Simulation summary

Formula, Space group, Case, Theory, Remark, Average binding energy Eb of F inserted into the lattice voids [eV], Volume expansion upon F insertion [%], Inserted F per f.u., ΔE vs. competing phases (F-filled host) [meV atom⁻¹], Mean fluorine binding energy in the F-filled host [eV]
Er₇Po₂Ru₂, "Imm2, No. 44", element: F, r2SCAN, 4f levels left out, 5.73, 2.3, 2, 36, 5.73